Calculated properties

| compound | theory | remark | std. dev. across sites of the relative energy of OH with two neighboring trapped electrons vs. the hydride (charge -1) [eV] |
|---|---|---|---|
| interstitial H in amorphous In-Mg-O with an In/Mg atomic ratio of 5/1 | HSE06 | a learned potential made the glass; not checked against measurements; some of its traps are shallow in r2SCAN, and may ionise in a larger cell | 0.49 |
| interstitial H in amorphous In-Zn-O with an In/Zn atomic ratio of 1/5 | HSE06 (relaxed in HSE06) | a learned potential made the glass; not checked against measurements; some of its traps are shallow in r2SCAN, and may ionise in a larger cell | 0.44 |